DFT results

LaCuO3 (space group Ama2) / r²SCAN / calculated E_gap: 1.1 eV
STe6Zn7 (space group I-4m2, No. 119) / PET-OMat-S (machine-learned potential) / Voigt–Reuss–Hill shear modulus: 21.75 GPa / Hill Young's modulus EH: 56.14 GPa / c11: 80.71 GPa / c12: 19.96 GPa / c13: 34.58 GPa / c33: 62.86 GPa
Cu5PtTaTi (space group Pmm2, No. 25), -3.6% biaxial strain in the (001) plane / MS-PBEl / calculated E_gap: 0.0 eV
Ga2TeSe (space group P-3m1) / r2SCAN+D3(BJ) (remark: doubtful) / average electron effective mass: 0.14 m0
AlRh2W (space group P4/mmm, No. 123), +2% biaxial strain in the (100) plane / PBEsol+DMFT / largest long-lived d-shell local moment in the paramagnetic state: 0.057 μB / highest instantaneous on-site magnetic moment of the d electrons: 1.206 μB / effective mass enhancement: 1.062
Br3PbTl (space group Pm-3m, No. 221) / HSE06 / volume: 41 Å^3/atom
AlCaLaSn (space group Amm2, No. 38) / PBEsol (remark: without LO-TO splitting) / highest Γ-point phonon frequency: 250 cm^-1
CsF6Os (space group R-3m, No. 166), -0.5% uniaxial strain along [1-100] / r²SCAN / net spin moment: 0.4 μB/atom
IrO4W (space group I41md, No. 109), -0.8% uniaxial strain along [100] / r²SCAN / volume: 11 Å^3/atom
In7Pb5 (space group Pmm2, No. 25) / r²SCAN / cell length a: 3.341 Å / b lattice parameter: 10.47 Å / c-axis lattice parameter: 9.805 Å / theoretical density: 8.904 g/cm^3 / ⟨dNN⟩: 3.337 Å / shortest bond length from In to its first coordination sphere: 3.327 Å
Fe6CoPt2Ni (space group P4mm) / r²SCAN / formation energy from the elements: -0.2 eV/atom
B2NiO6Si (space group R-3, No. 148) / PBEsol+DMFT / largest long-lived d-shell local moment in the paramagnetic state: 1.889 μB / highest instantaneous on-site magnetic moment of the d electrons: 1.918 μB